Computed values

N4 Pd1 Zr6 (space group Cmcm) by r2SCAN => imaginary dielectric function ε_2 (interband only) at 0.5 eV 94, imaginary dielectric function ε_2 (interband only) at 0.75 eV 56, imaginary dielectric function ε_2 (interband only) at 1 eV 38, imaginary dielectric function ε_2 (interband only) at 1.25 eV 29, imaginary dielectric function ε_2 (interband only) at 1.5 eV 24, imaginary dielectric function ε_2 (interband only) at 2 eV 17
Ca2Ni4GaAs3 (space group P-4m2) by r2SCAN => imaginary dielectric function ε_2 (interband only) at 0.5 eV 48, imaginary dielectric function ε_2 (interband only) at 0.75 eV 32, imaginary dielectric function ε_2 (interband only) at 1 eV 25, imaginary dielectric function ε_2 (interband only) at 1.25 eV 18, imaginary dielectric function ε_2 (interband only) at 1.5 eV 15, imaginary dielectric function ε_2 (interband only) at 2 eV 12
Al1 Au1 Ca2 (space group P21/m) by r2SCAN => imaginary dielectric function ε_2 (interband only) at 3 eV 4.4, imaginary dielectric function ε_2 (interband only) at 5 eV 4.2
LaZrNi2 (space group P4/mmm) by r2SCAN => imaginary dielectric function ε_2 (interband only) at 3 eV 13, imaginary dielectric function ε_2 (interband only) at 5 eV 9.4
La1 Pd4 Sc1 (space group Cmcm) by r2SCAN => imaginary dielectric function ε_2 (interband only) at 0.5 eV 60, imaginary dielectric function ε_2 (interband only) at 0.75 eV 36, imaginary dielectric function ε_2 (interband only) at 1 eV 26, imaginary dielectric function ε_2 (interband only) at 1.25 eV 25, imaginary dielectric function ε_2 (interband only) at 1.5 eV 19, imaginary dielectric function ε_2 (interband only) at 2 eV 23
InTiSe2 (space group P-6m2) by r2SCAN => imaginary dielectric function ε_2 (interband only) at 3 eV 6.5, imaginary dielectric function ε_2 (interband only) at 5 eV 10
Ir1 Ni1 Sn1 Zr1 (space group F-43m) by r2SCAN => imaginary dielectric function ε_2 (interband only) at 0.5 eV 37, imaginary dielectric function ε_2 (interband only) at 0.75 eV 9.7, imaginary dielectric function ε_2 (interband only) at 1 eV 13, imaginary dielectric function ε_2 (interband only) at 1.25 eV 23, imaginary dielectric function ε_2 (interband only) at 1.5 eV 11, imaginary dielectric function ε_2 (interband only) at 2 eV 22
Cu1 Ni3 Y3 (space group Cmcm) by r2SCAN => imaginary dielectric function ε_2 (interband only) at 0.5 eV 65, imaginary dielectric function ε_2 (interband only) at 0.75 eV 49, imaginary dielectric function ε_2 (interband only) at 1 eV 42, imaginary dielectric function ε_2 (interband only) at 1.25 eV 34, imaginary dielectric function ε_2 (interband only) at 1.5 eV 24, imaginary dielectric function ε_2 (interband only) at 2 eV 20
Cu8Ga2Si (space group C2/m) by r2SCAN => imaginary dielectric function ε_2 (interband only) at 0.5 eV 74, imaginary dielectric function ε_2 (interband only) at 0.75 eV 32, imaginary dielectric function ε_2 (interband only) at 1 eV 19, imaginary dielectric function ε_2 (interband only) at 1.25 eV 15, imaginary dielectric function ε_2 (interband only) at 1.5 eV 12, imaginary dielectric function ε_2 (interband only) at 2 eV 11
Ir1 Mg2 Ni3 Si4 (space group P-4m2) by r2SCAN => imaginary dielectric function ε_2 (interband only) at 0.5 eV 53, imaginary dielectric function ε_2 (interband only) at 0.75 eV 52, imaginary dielectric function ε_2 (interband only) at 1 eV 30, imaginary dielectric function ε_2 (interband only) at 1.25 eV 26, imaginary dielectric function ε_2 (interband only) at 1.5 eV 30, imaginary dielectric function ε_2 (interband only) at 2 eV 20
As6 Ir2 Ni4 Sr3 (space group Immm) by r2SCAN => imaginary dielectric function ε_2 (interband only) at 0.5 eV 44, imaginary dielectric function ε_2 (interband only) at 0.75 eV 38, imaginary dielectric function ε_2 (interband only) at 1 eV 24, imaginary dielectric function ε_2 (interband only) at 1.25 eV 17, imaginary dielectric function ε_2 (interband only) at 1.5 eV 14, imaginary dielectric function ε_2 (interband only) at 2 eV 11
Ca2Co5B4 (space group Fmmm) by r2SCAN => imaginary dielectric function ε_2 (interband only) at 0.5 eV 31, imaginary dielectric function ε_2 (interband only) at 0.75 eV 28, imaginary dielectric function ε_2 (interband only) at 1 eV 26, imaginary dielectric function ε_2 (interband only) at 1.25 eV 36, imaginary dielectric function ε_2 (interband only) at 1.5 eV 24, imaginary dielectric function ε_2 (interband only) at 2 eV 16
Ge1 In4 S3 (space group Pmmn) by r²SCAN+rVV10 => imaginary dielectric function ε_2 (interband only) at 0.5 eV 12, imaginary dielectric function ε_2 (interband only) at 0.75 eV 5.7, imaginary dielectric function ε_2 (interband only) at 1 eV 5.6, imaginary dielectric function ε_2 (interband only) at 1.25 eV 6.0, imaginary dielectric function ε_2 (interband only) at 1.5 eV 6.9, imaginary dielectric function ε_2 (interband only) at 2 eV 8.5
Ag5 Ba1 In2 (space group Immm) by r2SCAN => imaginary dielectric function ε_2 (interband only) at 3 eV 4.2, imaginary dielectric function ε_2 (interband only) at 5 eV 4.3
Mg5 Pt2 Sr1 (space group Immm) by r2SCAN => imaginary dielectric function ε_2 (interband only) at 0.5 eV 79, imaginary dielectric function ε_2 (interband only) at 0.75 eV 46, imaginary dielectric function ε_2 (interband only) at 1 eV 29, imaginary dielectric function ε_2 (interband only) at 1.25 eV 22, imaginary dielectric function ε_2 (interband only) at 1.5 eV 16, imaginary dielectric function ε_2 (interband only) at 2 eV 10
TiAuZn (space group P63/mmc) by r2SCAN => imaginary dielectric function ε_2 (interband only) at 0.5 eV 82, imaginary dielectric function ε_2 (interband only) at 0.75 eV 39, imaginary dielectric function ε_2 (interband only) at 1 eV 38, imaginary dielectric function ε_2 (interband only) at 1.25 eV 39, imaginary dielectric function ε_2 (interband only) at 1.5 eV 30, imaginary dielectric function ε_2 (interband only) at 2 eV 21